## LiBiH6 (P312)
RPA@r²SCAN results
heat of formation: 0.6 eV atom⁻¹

## HfZr2Zn3 (P4/mmm)
SOGGA results
volume per atom: 18 Å³/atom